Computed values

compound & case & theory & remark & result \\
\hline
isolated slab with 6 metal-atom layers built from bulk ferroelectric Pca21 HfO₂ in the (100) orientation & polar axis c, at -3% biaxial strain, bare & one-shot HSE06 on r2SCAN+rVV10 orbitals and geometries & not checked against measurements; the k-mesh can miss a band edge & bulk-referenced electron affinity (average of the two surfaces) 2.84 eV \\
isolated slab with 4 metal-atom layers built from bulk ferroelectric Pca21 Hf₀.₅Zr₀.₅O₂ in the (100) orientation & polar axis c, Hf and Zr in alternate planes, bare & r2SCAN+rVV10 & not checked against measurements; it may have no barrier to the lower form; only metastable; the k-mesh can miss a band edge & electron affinity from the bulk CBM at the positive polar surface 3.29 eV; electron affinity χ of the negatively poled surface, referenced to the bulk conduction band minimum 3.34 eV \\
isolated slab with 5 metal-atom layers built from bulk ferroelectric Pca21 ZrO₂ in the (100) orientation & polar axis c, bare & r2SCAN+rVV10 & not checked against measurements; it may have no barrier to the lower form; only metastable; the k-mesh can miss a band edge & bulk-referenced electron affinity (average of the two surfaces) 3.38 eV \\